First-principles data

r²SCAN predicts that amorphous indium gallium zinc oxide (In:Ga:Zn = 2:1:3 in atomic ratio) with interstitial oxygen (charge -1, with O bonded to Zn at 1.93 Å, Ga at 1.99 Å, Zn at 2.04 Å, Zn at 2.48 Å) (remark: a learned potential made the glass; a lower form of another sort isn't counted) has a QTAIM charge of that O atom of -1.07 e.

r²SCAN predicts that amorphous indium gallium zinc oxide (In:Ga:Zn = 4:2:3 in atomic ratio) with interstitial oxygen (charge -1, with O bonded to Zn at 1.98 Å, In at 2.17 Å, In at 2.32 Å, In at 2.57 Å) (remark: a learned potential made the glass) has a QTAIM charge of that O atom of -1.05 e.